Computed values

| formula | symmetry | theory | result |
|---|---|---|---|
| orthorhombic Hf2ScN2 | Immm | r²SCAN | Hf quadrupolar coupling magnitude 1104 MHz; highest NQR transition frequency for Hf 231 MHz; EFG V_zz (N) -0.86 ×10²¹ V/m²; asymmetry parameter of the electric field gradient at N 0.13; N quadrupolar coupling magnitude 0.424 MHz; highest NQR transition frequency for N 0.332 MHz |
| orthorhombic MoCs2IO4F5 | Cmc2_1 | r²SCAN | Mo quadrupolar coupling magnitude 10.2 MHz; highest NQR transition frequency for Mo 2.92 MHz; EFG V_zz (I) -72.7 ×10²¹ V/m²; asymmetry parameter of the electric field gradient at I 0.52; I quadrupolar coupling magnitude 1209 MHz; highest NQR transition frequency for I 346 MHz |
| trigonal Nb3I7Cl | P3m1 | r²SCAN+rVV10 | Cl quadrupolar coupling magnitude 1.21 MHz; highest NQR transition frequency for Cl 0.604 MHz |
| rhombohedral GaIn6Mg12 | R-3 | r²SCAN | Ga quadrupolar coupling magnitude 21.0 MHz; highest NQR transition frequency for Ga 10.5 MHz |